Simulation summary

## orthorhombic Mg6ZnGa (space group Amm2), neutral zinc-site vacancy, 32-atom cell, μi = μi(pure element)
LDA results
remark: doubtful: it includes the strain energy of another functional's geometry
formation energy E_f: 0.68 eV

## Ta2ReS5Se (space group Cm), neutral Ta vacancy, 36-atom cell, from the pure elements
HSE06+D3(BJ) results
remark: doubtful: it includes the strain energy of another functional's geometry
formation energy E_f: 8.00 eV

## monoclinic CaPdIn4 (space group P21/m), neutral palladium-site vacancy, 24-atom cell, μi = μi(pure element)
LDA results
remark: doubtful: it includes the strain energy of another functional's geometry
formation energy E_f: 1.74 eV

## rhombohedral Sc8C3NS3 (space group R-3m), neutral carbon-site vacancy, 30-atom cell, μi = μi(pure element)
SevenNet-0 (machine-learned potential) results
formation energy E_f: 2.19 eV

## tetragonal ordered SrZr0.5Ti0.5O3 (space group I4/m), neutral oxygen-site vacancy (4-fold site), 30-atom cell, μi = μi(pure element)
SevenNet-l3i5 (machine-learned potential) results
formation energy E_f: 5.87 eV

## rhombohedral Sr2NH (space group R-3m), neutral strontium-site vacancy, 28-atom cell, μi = μi(pure element)
r2SCAN+rVV10 results
formation energy E_f: 4.28 eV

## LaHf2Ir2 (space group I4/mmm), neutral La interstitial, 25-atom cell, from the pure elements
HSE06 results
remark: doubtful: it includes the strain energy of another functional's geometry
formation energy E_f: 3.00 eV

## trigonal Ga6PSb5 (space group P3m1), neutral antimony self-interstitial, 36-atom cell, μi = μi(pure element)
SevenNet-0 (machine-learned potential) results
formation energy E_f: 1.31 eV

## tetragonal ordered TiTa0.5Nb0.5C2 (space group I4/mmm), neutral carbon-site vacancy (next to 1 Nb, 1 Ta and 4 Ti), 32-atom cell, μi = μi(pure element)
r2SCAN-L results
remark: doubtful: it includes the strain energy of another functional's geometry
formation energy E_f: 0.99 eV

## CaMgCu (space group Pbcm), neutral Mg-on-Ca antisite, 24-atom cell, from the pure elements
PBEsol results
formation energy E_f: 0.46 eV

## ZrCoZn4 (space group Pmma), neutral Zn-on-Co antisite, 24-atom cell, from the pure elements
PBEsol results
formation energy E_f: 0.44 eV

## orthorhombic ordered Ag7Sn0.5Ge0.5 (space group Amm2), neutral tin-on-silver antisite defect (site 4 of 7), 32-atom cell, μi = μi(pure element)
MACE-MPA-0 (machine-learned potential) results
formation energy E_f: -0.02 eV

## trigonal HfPdNiAl (space group P-3m1), neutral aluminum self-interstitial, 32-atom cell, μi = μi(pure element)
r²SCAN results
remark: doubtful: a label or description may not fit the structure that was computed
formation energy E_f: 0.20 eV

## rhombohedral CsSbCl6 (space group R-3), neutral chlorine-site vacancy, 32-atom cell, μi = μi(pure element)
rMS-RPBEl results
remark: doubtful: it includes the strain energy of another functional's geometry
formation energy E_f: 0.96 eV

## MnNi5Sb (space group P4/mmm), neutral Sb-on-Ni antisite (12-fold site), 28-atom cell, from the pure elements
BEEF-vdW results
remark: doubtful: it includes the strain energy of another functional's geometry
formation energy E_f: 1.21 eV

## cubic ScTaRuIr (space group F-43m), neutral ruthenium-on-scandium antisite defect, 32-atom cell, μi = μi(pure element)
PBEsol results
formation energy E_f: 1.62 eV